Computed values

At the DFT (PBEsol) level, Pd5AuCu4 in Amm2, orthorhombic shows a bulk modulus of 187 GPa. At the DFT (PBEsol) level, Fr2NaLi3P2 in Pm, monoclinic shows a bulk modulus of 18 GPa. At the EAM (force field) level, Ti10PdPt in C2/m, monoclinic shows a bulk modulus of 129 GPa. According to HSE06 hybrid DFT, ZrAuAl in F-43m has a bulk modulus of 128 GPa. According to PET-OMat-S (machine-learned potential), ScNbP in Pnma, orthorhombic has a bulk modulus of 139 GPa. According to PET-OMat-S (machine-learned potential), Ru3Pt2Ag in Cm, monoclinic has a bulk modulus of 221 GPa. At the PET-OMat-S (machine-learned potential) level, K2CaBr4 in C2/m shows a bulk modulus of 13 GPa. According to DFT (PBEsol), MgCd2Zn3S6 in P31m, trigonal has a bulk modulus of 67 GPa. According to EAM (force field), AgCu6 in Immm, orthorhombic has a bulk modulus of 135 GPa. At the DFT (PBEsol) level, MgZr3Pt2PdAl2 in Amm2, orthorhombic shows a bulk modulus of 145 GPa. At the PET-OMAD-S (machine-learned potential) level, CdHg3Mg4S2Se6 in Cm shows a bulk modulus of 50 GPa. According to MACE-MPA-0 (machine-learned potential), CaZnSbH in R3m, rhombohedral has a bulk modulus of 43 GPa. According to PET-OMat-S (machine-learned potential), Sn2Si4CGe5 in R3 has a bulk modulus of 68 GPa. According to DFT (PBEsol), MnCo6P4 in P-6m2 has a bulk modulus of 242 GPa. According to PET-MAD-S 1.6+D3(BJ) (machine-learned potential), MoSeTe in Pnnm, orthorhombic has a bulk modulus of 42 GPa. At the DFT (PBEsol) level, SrRhGe3 in I4mm shows a bulk modulus of 91 GPa.